DFT results

compound & space group & system & method & remark & result \\
\hline
Mg$_{2}$CdAs$_{2}$ & P$\bar{4}$m2 & - & PBE & - & DOS within ~0.4 eV of E$_{F}$ 0.166 states/eV per atom \\
Cu$_{2}$AlInO$_{4}$ & P3m1 & 1/1 superlattice & PBE+D3(BJ) & - & net spin moment 0.08 μB/atom \\
MoSeTe & - & sheet, two layers, turned 180°, Te over Se & PBE+D3(BJ) & doubtful & ionization energy 5.47 eV \\
InS & - & sheet & PBE+D3(BJ) & - & computed energy band gap 1.86 eV \\